Within r²SCAN, a neutral missing palladium atom in monoclinic PdCu4 (C2/m) (in the palladium-rich limit, using a cell of 30 atoms) is found to have a formation enthalpy of 1.55 eV.